The reaction butanal → C4H8O* (in which the surface's Si-N bond parts) on amorphous Si3N4 with surface densities of 4.3 NH2 and 4.3 NH per nm² (A = 1.16 nm², P = 10 Pa) was studied in transition-state theory on rev-vdW-DF2//r2SCAN+rVV10 (remark: this method missed its lab check on sticking probabilities; its edge-sharing tetrahedra may be unusually reactive; one patch of a glass that a learned potential made; the product can fall back, so it assumes a further step that takes 1 s; the slab has a lower form), where its log10(net TOF / s⁻¹) at 150 °C, without competing reactions equals -4.2, its log10(net TOF / s⁻¹) at 250 °C, without competing reactions equals -3.7, its log10(net TOF / s⁻¹) at 350 °C, without competing reactions equals -4.0 and its log10(net TOF / s⁻¹) at 450 °C, without competing reactions equals -5.4.
Within transition-state theory on ωB97M-V//r2SCAN+rVV10, the reaction Ru(chd)(CO)3 → Ru(chd)(CO)2* + CO (Ru(chd)(CO)3 = tricarbonyl(1,3-cyclohexadiene)ruthenium) at a full inhibitor layer of (dimethylamino)trimethylsilane (bound by SiMe3(NMe2) + H* → SiC3H9* + C2H7N; 2.8 per nm²), less one molecule per cell, on amorphous SiO2 film surface with an areal OH density of 4.1/nm² (A = 1.45 nm², P = 10 Pa) (remark: not checked against measurements; a product has no bond to the surface, and might desorb; one patch of a glass that a learned potential made; the slab has a lower form; with estimated vibrations) is found to have a log10(net TOF / s⁻¹) at 150 °C, without competing reactions of -9.9, a log10(net TOF / s⁻¹) at 250 °C, without competing reactions of -8.1 and a log10(net TOF / s⁻¹) at 350 °C, without competing reactions of -6.8.
The reaction O-H* + Hf(NMe2)4 → O-Hf(NMe2)3* + HNMe2 (Hf(NMe2)4 = tetrakis(dimethylamido)hafnium) at a full inhibitor layer of methoxytrimethylsilane (bound by SiMe3(OMe) + H* → SiC3H9* + CH4O; 2.5 per nm²) on amorphous HfO2 film surface with an areal OH density of 6.7/nm² (A = 1.19 nm², P = 10 Pa) was studied in transition-state theory on r2SCAN+rVV10 (remark: not checked against measurements; a surface atom is drawn up, over an unknown barrier; one patch of a glass that a learned potential made; the top may be a constrained point on the way into the layer; with estimated vibrations), where its log10(net TOF / s⁻¹) at 150 °C, without competing reactions equals -14.3, its log10(net TOF / s⁻¹) at 250 °C, without competing reactions equals -12.6 and its log10(net TOF / s⁻¹) at 350 °C, without competing reactions equals -11.4.
The reaction HfCl4 → HfCl3* + Cl* at a full inhibitor layer of diethyl disulfide (bound by Et2S2 → 2 C2H5S*; 2.7 per nm²) on bare W(110) (1.48 nm² cell, gas at 10 Pa) was studied in transition-state theory on r2SCAN+rVV10 (remark: not checked against measurements; from a constrained structure, not a true saddle; the inhibitors move aside, over an unknown barrier; the product can fall back, so it assumes a further step that takes 1 s; the top may be a constrained point on the way into the layer; with estimated vibrations), where its log10(net TOF / s⁻¹) at 150 °C, without competing reactions equals -7.4, its log10(net TOF / s⁻¹) at 250 °C, without competing reactions equals -8.7 and its log10(net TOF / s⁻¹) at 350 °C, without competing reactions equals -9.5.